Simulation summary

DFT (r2SCAN) run on CaFe2O4-type BaGd2O4, neutral Gd vacancy defect (Vac_Gd), Wyckoff 4c, x = 0.08, y = 0.25, z = 0.39, gadolinium-rich finished: energy of formation with atoms fixed at their unrelaxed positions = 14.35 eV
r2SCAN+rVV10 run on CuZn2GaTe4 (space group I-42m), neutral Ga vacancy defect (Vac_Ga), Ga-rich conditions finished: energy of formation with atoms fixed at their unrelaxed positions = 2.87 eV